Calculated properties

Formula, Space group, Case, Functional, Remark, Result
NiAuIn4, P4/mmm, -, AM05, -, calculated E_gap 0.00 eV
Hg3SSe2, "Cmc2_1, orthorhombic", -, PBEsol, -, "VRH shear modulus G 14.39 GPa; polycrystalline Young's modulus (Hill) 39.63 GPa; ν_VRH 0.377; speed of sound (longitudinal, polycrystalline) 3.042 km s⁻¹; aggregate shear-wave velocity V_S 1.351 km s⁻¹; Debye temperature (elastic) 149.9 K"
Au3Pd2Ca2(001), "C2/m, monoclinic", 19.2 Å film, OFR2, -, density of electronic states g(E) within roughly 0.2 eV on either side of the Fermi level 0.340 states/eV per atom
Sr2LaNbN4, Pmn21, "neutral Sr interstitial, 32-atom cell", r2SCAN, "doubtful: the moment doesn't fit the electron count, so bands are partly filled on this k-mesh", M_tot per cell 1.891 μB; maximum spin magnetic moment on a single atom 0.052 μB
L10 NiFe, P4/mmm, "(110) surface, 8.7 Å film", r2SCAN+rVV10, -, density of electronic states g(E) within roughly 0.2 eV on either side of the Fermi level 0.752 states/eV per atom; spin polarization around the Fermi energy -59.96 %; maximum spin magnetic moment on a single atom 3.142 μB
BaPtSn3, I4mm, "neutral Pt vacancy, 25-atom cell", PBEsol, -, density of electronic states g(E) within roughly 0.4 eV on either side of the Fermi level 0.370 states/eV per atom
ZnHg2Cd3Te6, "P1, triclinic", "bismuth incorporated on the tellurium sublattice (Bi_Te) (site 6 of 6), 1 in 18", WC, doubtful: it includes the strain energy of another functional's geometry, energy of substitution 1.67 eV
VY6O12, "R-3, rhombohedral", -, BLYP+U, "doubtful: a missing or small moment may come from starting with too little spin, or none", maximum spin magnetic moment on a single atom 0.000 μB
Sn2Co, "I4/mcm, tetragonal", "lead incorporated on the tin sublattice (Pb_Sn), 1 in 16", r2SCAN, -, density of electronic states g(E) within roughly 0.4 eV on either side of the Fermi level 0.504 states/eV per atom
Pd3Mg2As2, "C2/m, monoclinic", "neutral arsenic-site vacancy (V_As), 28-atom cell, from the pure elements", HSE06, doubtful: it includes the strain energy of another functional's geometry, formation energy E_f 1.21 eV
Cu2NiMn(100), "I-4m2, tetragonal", 3.6 Å film, r2SCAN, -, total magnetic moment per atom 1.24 μB per atom
NiRh2, "P-3m1, trigonal", -, r2SCAN, -, total magnetic moment per atom 0.35 μB per atom